Calculated properties

Crystal  Theory  Result
P63/mmc Pr(0001) on F-43m GaN(111)A  r2SCAN+rVV10  shortest film–substrate distance 2.35 Å; interface dipole (ID) -0.32 eV
TaP(001)/Ca<sub>2</sub>SiO<sub>4</sub>(100) interface  r2SCAN+rVV10  shortest film–substrate distance 3.03 Å; interface dipole (ID) 0.72 eV
Pd<sub>2</sub>Si(10-10)/SrSi<sub>6</sub>N<sub>8</sub>(100) interface  r2SCAN+rVV10  shortest film–substrate distance 1.72 Å; interface dipole (ID) -0.29 eV
TaP(001)/Ba<sub>2</sub>PCl(10-14) interface  r2SCAN+rVV10  shortest film–substrate distance 3.11 Å; interface dipole (ID) 1.76 eV
CuS(0001)/AlInP<sub>2</sub>(112) [zincblende (110)] interface  r2SCAN+rVV10  shortest film–substrate distance 2.17 Å; interface dipole (ID) 1.01 eV
TaP(001)/ScAlN<sub>2</sub>(010) [wurtzite (10-10)] interface  r2SCAN+rVV10  shortest film–substrate distance 2.66 Å; interface dipole (ID) 1.61 eV
Sb<sub>2</sub>Te(0001)/BAs(111)B interface  r2SCAN+rVV10  shortest film–substrate distance 2.17 Å; interface dipole (ID) -0.39 eV
NbAs(001)/BaMg<sub>2</sub>Bi<sub>2</sub>(0001) interface  r2SCAN+rVV10  shortest film–substrate distance 2.69 Å